Formula & Space group & Theory & Absorption of a small sphere in water (400 to 700 nm) [μm²/μm³] & Absorption of a small sphere in water (700 to 1350 nm) [μm²/μm³] \\
\hline
magnesium gold germanide (MgAu$_{8}$Ge$_{2}$) & C2/m & DFT-r2SCAN & 16 & 2.6 \\
Y$_{5}$P$_{4}$Te & Immm & DFT-r2SCAN & 9.7 & 9.0 \\
lanthanum cobalt tin silicide (La$_{2}$Co$_{2}$SnSi) & P4mm & DFT-r2SCAN & 15 & 5.7 \\
Ti$_{4}$MoRu$_{3}$ intermetallic & P4/mmm & DFT-r2SCAN & 8.3 & 4.0 \\
palladium tin telluride (Pd$_{15}$Sn$_{4}$Te) & P4/mmm & DFT-r2SCAN & 14 & 3.0 \\
yttrium bismuth telluride (Y$_{4}$BiTe$_{3}$) & Cmmm & r2SCAN+rVV10 & 14 & 23 \\
Sc$_{4}$CS$_{2}$ & Cmmm & DFT-r2SCAN & 20 & 12 \\
YRhZn$_{11}$ intermetallic & C2/m & DFT-r2SCAN & 15 & 3.8 \\